{"compound": "Ba2AlTaN4", "space_group": "I-4, no. 82", "method": "r²SCAN", "ΔE_f [eV per atom]": -1.3}
{"compound": "ThPtC6", "space_group": "P-3m1, no. 164", "method": "r²SCAN", "ΔE_f [eV per atom]": -0.2}
{"compound": "Ta2NbB4S2", "space_group": "P3m1", "method": "r2SCAN+rVV10", "ΔE_f [eV per atom]": -0.9}
{"compound": "K2PtSbAs", "space_group": "Amm2", "system": "no spin", "method": "r²SCAN", "ΔE_f [eV per atom]": -0.6}
{"compound": "YbOsPtB2", "space_group": "C2/c, no. 15", "method": "r²SCAN", "ΔE_f [eV per atom]": -0.6}
{"compound": "Mg2VB6", "space_group": "P6/mmm, no. 191", "method": "r²SCAN", "ΔE_f [eV per atom]": -0.4}
{"compound": "Mn4Ni4PtCd", "space_group": "R-3m, no. 166", "method": "r²SCAN", "ΔE_f [eV per atom]": -0.3}
{"compound": "LiSn2P2", "space_group": "R-3m, no. 166", "method": "rev-vdW-DF2", "ΔE_f [eV per atom]": -0.3}
{"compound": "KTaO2(TeO3)", "space_group": "C2/m, no. 12", "method": "r²SCAN", "ΔE_f [eV per atom]": -2.2}
{"compound": "BeB2C2", "space_group": "P-4m2", "method": "PBE", "ΔE_f [eV per atom]": 0.0}
{"compound": "double perovskite La2MnFeO6", "space_group": "P2_1/c, no. 14", "method": "r2SCAN+U", "ΔE_f [eV per atom]": -2.9}
{"compound": "Fe2Se3", "space_group": "C2/m, no. 12", "method": "PBE", "ΔE_f [eV per atom]": -0.3}
{"compound": "Na2CdPb", "space_group": "P63/mmc", "method": "r²SCAN", "ΔE_f [eV per atom]": -0.2}
{"compound": "SrNiCo2O6", "space_group": "P-1", "method": "r2SCAN+U", "ΔE_f [eV per atom]": -1.4}
{"compound": "PtBe5", "space_group": "P6_3mc, no. 186", "method": "r²SCAN", "ΔE_f [eV per atom]": -0.5}
{"compound": "Ca2BN2(N3)", "space_group": "C2/m, no. 12", "method": "HSE06", "ΔE_f [eV per atom]": -0.7}